Simulation summary

r2SCAN gives InSb (F-43m) with Sc on 3.12% of the In sites (4.5×10²⁰ cm⁻³) (periodic array of neutral dopants, at the undoped r2SCAN+rVV10 lattice, site symmetry -43m) (remark: not checked against measurements) a mean radius R1 of the first coordination shell of Sc of 2.832 Å, an off-site displacement of the scandium atom of 0.00 Å and a mean NN distance dNN of the replaced atom (undoped host) of 2.824 Å.